First-principles data

| compound | space group | system | method | result |
|---|---|---|---|---|
| rhombohedral Ta₈C₅ | No. 166 | - | DFT (PBE) | ρ_calc 14.55 g/cm3; average distance from each atom to its closest neighbor 2.190 Å; unit cell dimension a 6.251 Å; unit cell dimension c 15.25 Å; Ta-site bond distance averaged over the first neighbor shell 2.196 Å |
| orthorhombic Ta₄Si₃Ge | No. 47 | at 10 GPa | DFT (PBEsol) | ρ_calc 12.26 g/cm3; average distance from each atom to its closest neighbor 2.549 Å; mean bond length between the Ta site and its 12 nearest neighbours 2.795 Å |
| trigonal NbSi₃C₂Ge₂ | No. 156 | - | DFT (PBEsol) | ρ_calc 4.607 g/cm3; average distance from each atom to its closest neighbor 2.039 Å; unit cell dimension a 3.376 Å; unit cell dimension c 12.65 Å; mean bond length between the Nb site and its 3 nearest neighbours 2.110 Å |
| monoclinic LaSc₄InN₆ | No. 12 | - | DFT (PBEsol) | ρ_calc 5.667 g/cm3; average distance from each atom to its closest neighbor 2.197 Å; unit cell dimension a 5.636 Å; length of lattice vector b 10.10 Å; unit cell dimension c 5.620 Å; angle between the a and c axes of the conventional cell 108.6 ° |
| Ga2SbAs | C2/m | - | DFT (PBEsol) | ρ_calc 5.402 g/cm3; average distance from each atom to its closest neighbor 2.503 Å; unit cell dimension a 13.94 Å; length of lattice vector b 4.171 Å; unit cell dimension c 7.218 Å; angle between the a and c axes of the conventional cell 100.0 ° |
| vacancy-ordered double perovskite Rb₂SnCl₆ | - | +3% uniaxial strain along [110] | DFT (PBEsol) | ρ_calc 3.191 g/cm3; average distance from each atom to its closest neighbor 2.694 Å; shortest Cl–neighbor distance in the first coordination shell 2.440 Å; maximum first-shell bond length around chlorine 2.450 Å; mean strain normal to the load axis -0.783 % |
| hexagonal GeMgSeTe | No. 187 | - | rev-vdW-DF2 | ρ_calc 3.696 g/cm3; average distance from each atom to its closest neighbor 2.662 Å; unit cell dimension a 4.715 Å; unit cell dimension c 14.17 Å; mean bond length between the Mg site and its 4 nearest neighbours 2.744 Å |
| trigonal HgZn₅S₆ | No. 156 | - | DFT (PBEsol) | ρ_calc 4.957 g/cm3; average distance from each atom to its closest neighbor 2.329 Å; unit cell dimension a 3.830 Å; unit cell dimension c 18.98 Å; mean bond length between the Hg site and its 4 nearest neighbours 2.497 Å |